DFT results

As<sub>3</sub>Na<sub>5</sub>Si (space group P2<sub>1</sub>/c, #14) by r2SCAN meta-GGA → bulk/shear modulus ratio 1.81, v<sub>l</sub> 4.16 km/s, transverse wave speed c<sub>T</sub> 2.35 km/s, mean acoustic wave velocity 2.61 km/s, Debye temperature 275 K, κ<sub>ph</sub>,min 0.62 W/(m K)